* a shorted capacitor of wurtzite ZnO (0001) between MoSi2(110) electrodes, 8 cation planes thick, tetragonal MoSi2 strained to fit the film, abrupt single-domain model: PBEsol with a finer k-mesh on r2SCAN+rVV10 geometries (remark: the same calculation in r2SCAN+rVV10 missed its lab check; the electrode is strained by up to 5.6%; carriers spilled into the film in r2SCAN+rVV10, so barriers and fields reflect a pinned band edge, not the interface; includes any change in the interface's bonding) ΔφBn on switching P from pointing toward the electrode to pointing away from it -0.68 eV
* wurtzite-phase Al0.67Sc0.33N (0001) layer between two grounded Ru (0001) contacts, 8 cation planes thick, ordered alloy with zigzag chains of the rarer cation, hcp Ru strained to fit the film, abrupt single-domain model, with 1/3 N added for each outermost cation at its top interface, at the bottom electrode: r2SCAN+rVV10 (remark: this method missed its lab check; includes any change in the interface's bonding) ΔφBn on switching P from pointing toward the electrode to pointing away from it -0.29 eV, effective screening length -0.012 Å
* bottom Mo(110) / wurtzite Al0.67Sc0.33N (0001) / top Al(111) capacitor at short circuit, 8 cation planes thick, ordered alloy with zigzag chains of the rarer cation, bcc Mo and fcc Al strained to fit the film, abrupt single-domain model, at the top electrode: r2SCAN+rVV10 (remark: this method missed its lab check; an electrode reconstructed; includes any change in the interface's bonding) ΔφBn on switching P from pointing toward the electrode to pointing away from it -0.09 eV, effective screening length -0.004 Å
* short-circuited TiC(111)/wz-ZnO(0001)/TiC(111) heterostructure with each electrode terminated by its Ti plane, film: 8 cation layers, single domain, electrodes: rock-salt TiC strained to film: r2SCAN+rVV10 (remark: this method missed its lab check; the electrode is strained by up to 5.7%; an interface reacted; sensitive to the k-mesh; a band edge is near the Fermi level in r2SCAN+rVV10, so carriers may spill into the film; includes any change in the interface's bonding) ΔφBn on switching P from pointing toward the electrode to pointing away from it -1.63 eV, effective screening length -0.077 Å
* short-circuited W(111)/wurtzite Al0.86B0.14N(0001)/W(111) capacitor, 8-cation-layer monodomain film, minority cations ordered in zigzag chains, sharp interfaces, bcc W electrodes strained to the film lattice: PBEsol on r2SCAN+rVV10 geometries (remark: the same calculation in r2SCAN+rVV10 missed its lab check; includes any change in the interface's bonding) ΔφBn on switching P from pointing toward the electrode to pointing away from it 0.62 eV
* short-circuited W(110)/Hf0.5Zr0.5O2(001)/W(110) capacitor with a polar Pca2_1 film, 8 cation planes thick, ordered alloy, bcc W strained to fit the film, abrupt single-domain model, polarization counted from cubic fluorite, with 1/2 H added for each outermost cation at its top interface, at the top electrode: RPBE on r2SCAN+rVV10 geometries (remark: the same calculation in r2SCAN+rVV10 missed its lab check; includes any change in the interface's bonding) ΔφBn on switching P from pointing toward the electrode to pointing away from it -0.10 eV
* zero-bias junction of FE Hf0.5Zr0.5O2(001) (Pca2_1) with Ti-terminated TiN(111) on both sides, 8 cation planes thick, ordered alloy, at -1% biaxial strain, rock-salt TiN strained to fit the film, abrupt single-domain model, polarization counted from cubic fluorite: spin-polarized r2SCAN+rVV10 on geometries relaxed without spin (remark: the same calculation in r2SCAN+rVV10 missed its lab check; includes any change in the interface's bonding) ΔφBn on switching P from pointing toward the electrode to pointing away from it -0.03 eV
* zero-bias junction of FE ZrO2(001) (Pca2_1) with N-terminated VN(111) on both sides, 8 cation layers, rock-salt VN strained to match the film, abrupt interfaces, single domain, polarization referenced to cubic fluorite: r2SCAN+rVV10 (remark: this method missed its lab check; the electrode is strained by up to 5.0%; an electrode reconstructed; includes any change in the interface's bonding) ΔφBn on switching P from pointing toward the electrode to pointing away from it -0.87 eV, effective screening length -0.059 Å